Calculated properties

Crystal; Symmetry; Case; Method; Distance from the Ag atom to its nearest neighbour, Se (charge +1) [Å]; Displacement of the Ag atom from the lattice site (charge +1) [Å]; Distance from the Ag atom to its nearest neighbour, Se (charge 0) [Å]; Displacement of the Ag atom from the lattice site (charge 0) [Å]
MgZn3Se4; P-43m; Ag on Mg's site, an ordered alloy; DD-RSH-CAM; 2.53; 0.15; 2.57; 0.02